Simulation summary

We ran r2SCAN+rVV10 on SiMe3(NHSiMe3) adsorbed on fluorinated monoclinic HfO2(-111), with 18.3 F per nm² (molecular adsorption, coverage 0.76 nm⁻²) (remark: the surface is metastable, as it has a lower form; a bond of the surface opens) and found that its shortest bond from adsorbate H to surface Hf is 2.66 Å, its shortest N-H···F hydrogen bond length, from adsorbate H to acceptor F is 2.17 Å and its maximum adsorption-induced Si–C bond length change is 0.021 Å.
When the gas-phase dissociation MoCp2F⁻ → MoCp2 + F⁻ is calculated with ωB97M-V//ωB97X-D3(BJ) (remark: not checked against measurements), the 0 K dissociation energy is 1.90 eV.
We ran r2SCAN+rVV10 on the ligand transfer F* + BCl3 → Cl* + BFCl2, which hands Cl to a top Si atom (originally bonded to 3 O and 1 F) on α-cristobalite SiO2(101) with 4.9 F atoms per nm² (simulation cell with a 1.63 nm² cross-section parallel to the surface) and found that its equilibrium length of the newly formed Cl-Si bond in the optimized product structure is 2.01 Å.
When an O atom (bonded to 3 Ge at 1.85 to 1.95 Å; 1.9 Å from the defect's centre; 1.0 Å into the Ge from the interface) at a Ge dangling bond (backed by two O and one Ge) (charge +1; 0.2 Å into the amorphous GeO2 from the interface) in a stack of GeO2 on Ge(001) (model 2) is calculated with HSE06 ΔSCF (remark: atoms' shifts narrowly missed their lab check; one small model of the interface), the ΔBE (O 1s, same atom, with defect minus without) is 1.56 eV.